{"compound": "In3GaAl2P6", "space_group": "Pm", "system": "neutral Al vacancy (site 2 of 2), 24-atom cell, from the pure elements", "method": "PET-OMat-S (machine-learned potential)", "formation energy [eV]": 4.70}
{"compound": "CaMg4Au2", "space_group": "P42/mnm", "system": "(001) slab, d_slab = 4.4 Å", "method": "HSE06 hybrid DFT", "calculated band gap [eV]": 0.00}